Calculated properties

According to r2SCAN molecular dynamics, one impact of a neutral 5 eV H atom on clean (100) surface of silicon with buckled dimers in a p(2×2) arrangement (incident at 90° to the surface plane, undeflected path 1.79 and 0.84 Å from Si atoms at the top and 1.4 Å below it, respectively, target temperature 0 K, depth increasing inward from the highest host atom) (remark: the total energy wasn't well conserved; one trajectory, not a mean) has a kinetic energy (KE) of the bombarding particle after 0.3 fs of 5.13 eV, a kinetic energy (KE) of the bombarding particle after 2.3 fs of 5.35 eV, a kinetic energy (KE) of the bombarding particle after 4.2 fs of 5.78 eV, a kinetic energy (KE) of the bombarding particle after 6.1 fs of 6.38 eV, a kinetic energy (KE) of the bombarding particle after 7.9 fs of 6.29 eV and a kinetic energy (KE) of the bombarding particle after 9.8 fs of 5.07 eV.
According to r2SCAN molecular dynamics, one impact of a neutral 25 eV Ar atom on bare W(110) surface (normal incidence, impact parameters 1.57 and 1.69 Å to two top-layer W atoms, slab at 0 K, depth measured from the topmost host atom, positive inward) (remark: one trajectory, not a mean) has a kinetic energy (KE) of the bombarding particle after 1.2 fs of 25.01 eV, a kinetic energy (KE) of the bombarding particle after 7.1 fs of 24.93 eV, a kinetic energy (KE) of the bombarding particle after 13 fs of 24.49 eV, a kinetic energy (KE) of the bombarding particle after 19.1 fs of 23.16 eV, a kinetic energy (KE) of the bombarding particle after 25.4 fs of 19.34 eV and a kinetic energy (KE) of the bombarding particle after 33 fs of 8.43 eV.
According to r2SCAN molecular dynamics, one impact of a neutral 14.3 eV Xe atom on bare Pt(111) surface (target at 0 K, bombarded at 45° to the normal, line of incidence 1.08 and 1.87 Å from two Pt atoms in the top surface plane, depth zero at the highest host atom, negative on the vacuum side) (remark: one trajectory, not a mean) has a kinetic energy (KE) of the bombarding particle after 90.7 fs of 6.95 eV, a kinetic energy (KE) of the bombarding particle after 94.8 fs of 5.96 eV, a kinetic energy (KE) of the bombarding particle after 133.6 fs of 6.95 eV, a kinetic energy (KE) of the bombarding particle after 173.5 fs of 7.41 eV, a kinetic energy (KE) of the bombarding particle after 232.6 fs of 7.35 eV and a kinetic energy (KE) of the bombarding particle after 272.2 fs of 7.30 eV.